Computed values

Formula  Case  Method  Remark  NQCC C_Q for ¹⁷O [MHz]
InGaZnO4 (amorphous, low density, 4.75 g/cm³)  O atom (bonded to 2 In and 2 Zn; 2.83 Å from the defect) at an O vacancy holding one H (charge -1; as H on metal; the missing O was bonded to 1 In and 3 Zn; nearest metals Zn at 1.7 Å, In at 2.0 Å, Zn at 2.3 Å, Zn at 3.1 Å and Zn at 3.2 Å)  LAK on r2SCAN geometries  such values missed their lab check; a learned potential made the glass; it may ionize in a larger cell; metals trap two of the electrons, and in HSE06 such forms are almost never as stable as charge +1  2.70